α-Al2O3, complex of substitutional gallium on the aluminum site and substitutional carbon on the oxygen site (GaAl–CO), C1-symmetric defect with net charge -1; RPBE at r²SCAN's lattice; C-Ga bond distance at the defect site: 1.849 Å
beta-Ga2O3, complex of substitutional titanium on the gallium site and substitutional carbon on the oxygen site (TiGa–CO), -1 charge state, on 4-fold oxygen and 6-fold gallium sites, in C1 symmetry; RPBE at r²SCAN's lattice; length of the shortest C–Ga bond at the defect center: 1.867 Å